Computed values

Within rev-vdW-DF2, atomic I adsorbed on Si-terminated MnP-type RhSi(011) (axes b < a < c) precovered with 8.2 I per nm² (lateral cell area: 1.58 nm²) (remark: the layer rearranges into a higher form than its reference, and a lower one may exist) is found to have a minimum bond length from adsorbed-species iodine to surface rhodium of 2.66 Å.